According to HSEsol, a sheet of ordered Hf0.5Zr0.5Se2 (+2.4% uniaxial strain in its plane, at right angles to a shortest lattice vector, other dimensions held) has an EA of 4.98 eV.
According to DFT (PBEsol), a sheet of ordered Mo0.5W0.5STe (remark: doubtful) has an EA of 4.67 eV.
At the DFT (LDA) level, a sheet of ordered AlTe0.25Se0.25S0.5 (remark: doubtful) shows an EA of 4.17 eV.
At the DFT (PBE) level, a sheet of antimony sulfide (Sb2S3) (-1.6% uniaxial strain along a shortest lattice vector) shows an EA of 5.12 eV.
At the hybrid DFT (HSE06) level, a sheet of WSeTe (+2% uniaxial strain in its plane, at right angles to a shortest lattice vector) shows an EA of 3.30 eV.
According to DFT (PBE), a sheet of ZrPb3S8 (on the lattice of ZrSn3S8) has an EA of 6.42 eV.
According to HSE03, a sheet of iron(III) chloride (FeCl3) has an EA of 5.78 eV.
At the DFT (PBE) level, a sheet of ordered Hf0.5Zr0.5S2 (+2.4% uniaxial strain along a shortest lattice vector) shows an EA of 5.18 eV.
According to HSE06@PBE, a sheet of Mo2SSe3 (-1.6% biaxial strain in its plane) (remark: doubtful) has an EA of 3.60 eV.
According to DFT (PBE), a sheet of GaAsP2 (remark: doubtful) has an EA of 5.17 eV.
According to DFT (r2SCAN), a sheet of bismuth(III) sulfide (Bi2S3) has an EA of 4.30 eV.
At the hybrid DFT (HSE06) level, a sheet of WCrO6 (on the lattice of WMoO6) (remark: doubtful) shows an EA of 8.29 eV.